rhombohedral CuIn7Nb8F48 (space group R-3, no. 148)
functional: HSE06
calculated VBM–CBM gap: 2.2 eV

TbSeBr (space group Pmmn)
functional: HSE06
remark: 4f levels left out
calculated VBM–CBM gap: 3.2 eV

monoclinic Cu2HfSe3 (space group C2/m, no. 12)
functional: DD-r2SCANH with spin-orbit coupling
calculated VBM–CBM gap: 1.2 eV

hexagonal antiperovskite Ba3SbN (space group P6_3/mmc, no. 194)
functional: QSGW
calculated VBM–CBM gap: 2.0 eV